Calculated properties

NaNbO3 (R3m); DFT-r2SCAN; density: 4.37 g/cm³; cohesive energy: 5.92 eV/atom [experimental value: NaNbO3 (orthorhombic, Pbcm): density = 4.55 g/cm³]
NaCuIn₂Te₄ (I4̄); DFT-r2SCAN; density: 5.05 g/cm³; energy above competing phases: 35 meV/atom; cohesive energy: 2.88 eV/atom
Ta₅Mo₄B₂ (Cmmm); DFT-r2SCAN; density: 13.53 g/cm³; energy above competing phases: 22 meV/atom; cohesive energy: 7.23 eV/atom; states at Fermi level: 0.43 per eV per atom
KZn₄As₂P (P4/mmm); DFT-r2SCAN; density: 4.75 g/cm³; energy above competing phases: 1 meV/atom; cohesive energy: 2.38 eV/atom
CoNi₂Cu (P4/mmm); DFT-r2SCAN; density: 9.11 g/cm³; energy above competing phases: 77 meV/atom; cohesive energy: 4.42 eV/atom; states at Fermi level: 0.64 per eV per atom
ScZr₇N₈ (P6̄m2); r²SCAN+rVV10; density: 6.93 g/cm³; energy above competing phases: 85 meV/atom; cohesive energy: 7.27 eV/atom; states at Fermi level: 0.21 per eV per atom
Fe₂Al₂SiB₆ (Cmmm); DFT-PBEsol; density: 4.67 g/cm³; energy above competing phases: 143 meV/atom; states at Fermi level: 0.34 per eV per atom
TmTh₂Pt₂AgSn₃ (P3m1); HSEsol; density: 11.04 g/cm³; energy above competing phases: 29 meV/atom
Ca₂Pr₄Zn₃ (I4/mmm); DFT-r2SCAN; density: 5.07 g/cm³; energy above competing phases: 4 meV/atom; states at Fermi level: 0.63 per eV per atom
MgB₁₂C₂ (Imma); DFT-r2SCAN; density: 2.72 g/cm³; energy above competing phases: -37 meV/atom; cohesive energy: 6.28 eV/atom
Mn₄B₄H (Pmm2); DFT-r2SCAN; density: 6.26 g/cm³; energy above competing phases: 113 meV/atom; cohesive energy: 4.75 eV/atom; states at Fermi level: 0.29 per eV per atom
ordered Mg₀.₂Zn₀.₈S (Imm2); r²SCAN+rVV10; density: 3.71 g/cm³; energy above competing phases: 20 meV/atom; cohesive energy: 3.49 eV/atom
LiGa₂ (R3̄m); DFT-r2SCAN; density: 4.78 g/cm³; energy above competing phases: 106 meV/atom; cohesive energy: 2.61 eV/atom; states at Fermi level: 0.33 per eV per atom
Ba₂PdO₂F₂ (I4/mmm); DFT-r2SCAN; density: 6.18 g/cm³; energy above competing phases: 66 meV/atom; cohesive energy: 5.00 eV/atom; states at Fermi level: 0.36 per eV per atom
LaRh₃Ga₂ (P6/mmm); DFT-r2SCAN; density: 9.29 g/cm³; energy above competing phases: -70 meV/atom; cohesive energy: 5.19 eV/atom; states at Fermi level: 0.53 per eV per atom
Cs₂AgSbTe₄ (Fddd); DFT-r2SCAN; density: 4.93 g/cm³; energy above competing phases: 38 meV/atom; cohesive energy: 2.59 eV/atom